compound  space group  theory  remark  result
Zn₂Ga₂O₅  P6₃/mmc  DFT (r2SCAN)  -  cell volume per atom 10.9 A^3/atom
W2RuSi3  P1  DFT (r2SCAN)  -  net spin moment 0.00 μB per atom
Sc₄GeSe₃  I4/mmm  DFT (r2SCAN)  -  net spin moment 0.00 μB per atom
CrNb₉O₇  P4/mmm  r²SCANh  the magnetic order is undecided  net spin moment 0.03 μB per atom
SrCdSb₂O₇  Imma  hybrid DFT (HSE06)  -  computed smallest valence-to-conduction band separation at the same k-point 3.44 eV; theoretical density 6.50 g/cm^3; E_compound − E_competing phases -19 meV/atom
Co₃Ni₃C  P3̄m1  DFT (r2SCAN)  -  cell volume per atom 10.7 A^3/atom
CsEuScF₇  Cmcm  r²SCAN+rVV10  the magnetic order is undecided  maximum local magnetic moment 5.88 μB; J_s 0.42 T
MnCo₂Ir  Cmcm  DFT (r2SCAN)  -  maximum local magnetic moment 3.62 μB; J_s 1.99 T; modulus of the electron spin polarization P(E_F) 54 %; magnetic energy difference ΔE = E_other − E_FM (lowest-energy other order) 161 meV per magnetic atom
CuFeRu₂O₆  Ibca  r²SCAN+U  -  maximum local magnetic moment 3.86 μB; J_s 0.11 T; modulus of the electron spin polarization P(E_F) 100 %; magnetic energy difference ΔE = E_other − E_FM (lowest-energy other order) -84 meV per magnetic atom
AgScMoO5  Cmce  DFT (r2SCAN)  -  cell volume per atom 16.6 A^3/atom
GeSeS₃  Pna2₁  r²SCAN+rVV10  -  theoretical density 3.22 g/cm^3; E_compound − E_competing phases 37 meV/atom; cohesive energy per atom 3.40 eV per atom
Bi₂Mg₉Te₆  I2₁3  r²SCAN+rVV10  -  K_0 26 GPa
Cu₂HgSn₂O₄  P2/m  r²SCAN+rVV10  -  theoretical density 6.50 g/cm^3; E_compound − E_competing phases 567 meV/atom; cohesive energy per atom 3.77 eV per atom; N(E_F) 0.25 per eV per atom
Ca₂PtRhF₈  C2/m  hybrid DFT (HSE06)  -  E_form -2.71 eV per atom
CaTiVCoCu  P3m1  DFT (r2SCAN)  -  cell volume per atom 19.3 A^3/atom
Y₄Ge  I4/mmm  DFT (r2SCAN)  -  theoretical density 4.27 g/cm^3; cohesive energy per atom 4.27 eV per atom; N(E_F) 0.788 per eV per atom